With r2SCAN+SOC, we obtain for Zn substituting for Au (next to 6 Ag and 6 Au) in Au7Ag2 in P-31m (1 in 21) (remark: doubtful: it includes the strain energy of another functional's geometry) a ΔE_sub of -0.06 eV.

Calculations on a Si-for-Ga substitution (Si(Ga)) in Ti2Ga in I4/mmm (1 in 9) with r²SCAN yield a ΔE_sub of -0.24 eV.

Calculations on a Hg-for-Zn substitution (Hg(Zn)) (next to 4 S) in Zn5S2Te3 in I-4m2 (1 in 15) with r2SCAN+D3(BJ)-ATM yield a ΔE_sub of 1.28 eV.

Calculations on a Mn-for-Pt substitution (Mn(Pt)) in NaPt3O4 in Pm-3n (1 in 12) with HSE (remark: doubtful: it includes the strain energy of another functional's geometry) yield a ΔE_sub of -2.71 eV.

With SOGGA, we obtain for Bi substituting for Se (next to 1 Sn and 2 Zr) in ZrSnS2Se2 in C2/m (1 in 8) (remark: doubtful: it includes the strain energy of another functional's geometry) a ΔE_sub of 0.60 eV.

Calculations on Pb substituting for Sb (site 2 of 2) in La8Sb5Te in I-4 (1 in 10) with r²SCAN yield a ΔE_sub of 1.20 eV.

With HSE, we obtain for a Cl-for-Te substitution (Cl(Te)) (site 2 of 3) in a sheet of Ta2Te3 (1 in 18) a ΔE_sub of -0.92 eV.

Calculations on Pd substituting for Pb in beta-PbO in Pbcm (1 in 16) with HSE (remark: doubtful: it includes the strain energy of another functional's geometry) yield a ΔE_sub of 1.92 eV.

Calculations on a P-for-Te substitution (P(Te)) in Ag2In2Se3Te in C2 (1 in 4) with r²SCAN yield a ΔE_sub of 1.26 eV.

Calculations on a vanadium-for-Mo substitution in TiMoAlN in P63mc (1 in 8) with mBEEF (remark: doubtful: it includes the strain energy of another functional's geometry) yield a ΔE_sub of -1.30 eV.

Calculations on an Ag-for-Zn substitution (Ag(Zn)) (site 1 of 2) in Sr2Zn2As3 in C2/m (1 in 12) with GGA-PBEsol yield a ΔE_sub of 0.53 eV.

Calculations on Al substituting for In in InNbO4 in P2/c (1 in 4) with GGA-PBEsol yield a ΔE_sub of -2.93 eV.

Calculations on a P-for-C substitution (P(C)) (4-fold site) in Al6C3N2 in R-3m (1 in 12) with PET-OMat-S (machine-learned potential) yield a ΔE_sub of 0.75 eV.

Calculations on Se substituting for P (next to 4 In) in In4AlP4Sb in I-4m2 (1 in 12) with WC (remark: doubtful: it includes the strain energy of another functional's geometry) yield a ΔE_sub of 0.14 eV.

With HSE, we obtain for an Ag-for-Zn substitution (Ag(Zn)) (site 3 of 3) in Y2Au3Zn4Al in P-4m2 (1 in 16) (remark: doubtful: it includes the strain energy of another functional's geometry) a ΔE_sub of 0.50 eV.

With HSE, we obtain for a vanadium-for-Nb substitution (site 3 of 3) in HfNb3CN2 in C2 (1 in 15) a ΔE_sub of 0.51 eV.

With r²SCAN, we obtain for a Ge-for-Ga substitution (Ge(Ga)) (12-fold site) in ZrIrGa5 in P4/mmm (1 in 20) a ΔE_sub of 0.64 eV.

Calculations on a Zr-for-Y substitution (Zr(Y)) in LaYAgZn in P4mm (1 in 8) with HSE yield a ΔE_sub of 0.89 eV.

With r²SCAN, we obtain for Zn substituting for Ni in NiCuSn2 in Pmma (1 in 8) a ΔE_sub of 0.73 eV.

With DFT-LDA, we obtain for an Al-for-Ga substitution (Al(Ga)) (site 4 of 4) in HgGa4Sb4Se in R3m (1 in 16) (remark: doubtful: it includes the strain energy of another functional's geometry) a ΔE_sub of -0.07 eV.

With HSE, we obtain for a Bi-for-W substitution (Bi(W)) in delta-tungsten mononitride (1 in 18) a ΔE_sub of 3.12 eV.

With MS-B86bl, we obtain for a Si-for-Al substitution (Si(Al)) (next to 2 As and 2 P) in Ga3Al4P2As5 in I-4m2 (1 in 8) (remark: doubtful: it includes the strain energy of another functional's geometry) a ΔE_sub of 2.01 eV.

With HSE06+D3(BJ), we obtain for a Br-for-Se substitution (Br(Se)) (next to 2 Hf and 1 Ti) in Hf3TiS5Se3 in Cm (1 in 9) (remark: doubtful: it includes the strain energy of another functional's geometry) a ΔE_sub of -0.29 eV.

With r²SCAN, we obtain for an Ag-for-Zr substitution (Ag(Zr)) in Ruddlesden-Popper Ba2ZrO4 (1 in 5) a ΔE_sub of 11.84 eV.